{"compound": "diamond-cubic Ge", "space_group": "Fd-3m, no. 227", "system": "complex formed by a F interstitial defect and a substitutional Si atom (F_i–Si_Ge), defect charge -1, lattice constants taken from experiment", "method": "r2SCAN meta-GGA", "average Bader charge of 3 Ge atoms 2.4 Å from the defect center [e]": -0.08, "average Bader charge of 3 Ge atoms 3.1 Å from the defect center [e]": 0.09, "QTAIM charge of a single Ge atom 3.4 Å away from the defect centre [e]": -0.08, "average Bader charge of 3 Ge atoms 3.6 Å from the defect center [e]": 0.03, "average Bader charge of 4 Ge atoms 4.2 Å from the defect center [e]": -0.01, "average Bader charge of 3 Ge atoms 5.4 Å from the defect center [e]": -0.02}
{"compound": "Fe", "space_group": "Im-3m, no. 229", "system": "(110) cleavage through a layer of substitutional Ge on Fe sites, 1 Ge per 4 primitive in-plane unit cells (planar density 4.55 × 10¹⁴ cm⁻²), electrically neutral cell, cleaved between layers initially 1.97 Å apart, Ge on the relaxed fracture surface", "method": "GGA-PBEsol", "Bader charge on Ge [e]": -0.22, "closest Ge-Fe contact [Å]": 2.427, "height of germanium relative to the outermost substrate atom [Å]": 0.25, "atomic magnetic moment of germanium [μB]": 0.12}